DFT results

amorphous Si58Mg21P21 oxide | r2SCAN+rVV10 (remark: a learned potential made the glass) | mean Born effective charge of magnesium 2.06 e | mean Born effective charge of oxygen -1.60 e | mean Born effective charge of phosphorus 3.44 e | mean Born effective charge of silicon 3.22 e
melt-quenched amorphous W0.76P0.24 | DFT (r2SCAN) (remark: a learned potential made the glass) | Kubo-Greenwood resistivity at 300 K 176 micro-ohm cm